Calculated properties

Crystal & Method & Result \\
\hline
P-3m1 Sb2Te(0001) on Cmcm Pd3S(001) & r2SCAN+rVV10 & shortest interatomic distance across the interface 2.57 angstrom; Φ(Sb$_{2}$Te) − Φ(Pd$_{3}$S) 0.13 eV \\
MgRh$_{2}$O$_{4}$(100) with a NiMnSb(100) overlayer & r2SCAN+rVV10 & shortest interatomic distance across the interface 1.94 angstrom; potential step due to the interface dipole -0.82 eV \\
LiRhO$_{2}$(0001) with a molybdenum(110) overlayer & r2SCAN+rVV10 & shortest interatomic distance across the interface 2.65 angstrom; potential step due to the interface dipole 2.63 eV \\
P4/mmm TiAlN2(001) [rock salt (100)] on P212121 GeF2(011) & r2SCAN+rVV10 & shortest interatomic distance across the interface 1.73 angstrom; potential step due to the interface dipole -0.94 eV \\
magnesium bismuthate (100) with a lanthanum monoselenide (100) overlayer & r2SCAN+rVV10 & shortest interatomic distance across the interface 2.01 angstrom; potential step due to the interface dipole -3.43 eV \\
copper gallium diselenide (103) with a PdHg(110) overlayer & r2SCAN+rVV10 & shortest interatomic distance across the interface 2.47 angstrom; potential step due to the interface dipole -0.91 eV \\
P6/mmm YCu5(10-10) on Amm2 BaTiO3(100) & r2SCAN+rVV10 & shortest interatomic distance across the interface 1.96 angstrom; potential step due to the interface dipole -0.80 eV \\
LaAsTe(101) with a chrome carbide (101) overlayer & r2SCAN+rVV10 & shortest interatomic distance across the interface 2.38 angstrom; potential step due to the interface dipole 0.60 eV \\
ZrCoBi(110) with a trinickel phosphide (110) overlayer & r2SCAN+rVV10 & shortest interatomic distance across the interface 2.23 angstrom; potential step due to the interface dipole 1.08 eV \\
titanium dioxide (101) [I4$_{1}$/amd] with a Ti$_{3}$InN(110) overlayer & r2SCAN+rVV10 & shortest interatomic distance across the interface 1.85 angstrom; potential step due to the interface dipole -1.60 eV \\
trigonal silica(10-10) with a potassium(110) overlayer & r2SCAN+rVV10 & shortest interatomic distance across the interface 2.51 angstrom \\
Ba$_{2}$ZrO$_{4}$(001) with a TaIr$_{3}$(100) overlayer & r2SCAN+rVV10 & shortest interatomic distance across the interface 2.03 angstrom; potential step due to the interface dipole 4.82 eV \\
Sb$_{2}$AsS$_{2}$(20-1) with a tantalum nitride (10-10) [P-62m] overlayer & r2SCAN+rVV10 & shortest interatomic distance across the interface 2.37 angstrom; potential step due to the interface dipole -0.69 eV \\
I4/mmm WSi2(001) on P-4m2 InGaAs2(100) [zincblende (110)] & r2SCAN+rVV10 & shortest interatomic distance across the interface 2.36 angstrom; potential step due to the interface dipole 0.03 eV \\
trigonal germanium dioxide (10-10) with a SrCaSn(001) overlayer & r2SCAN+rVV10 & shortest interatomic distance across the interface 2.11 angstrom \\
magnesium telluride (11-20) with a rhodium(110) overlayer & r2SCAN+rVV10 & shortest interatomic distance across the interface 2.64 angstrom; potential step due to the interface dipole 0.22 eV \\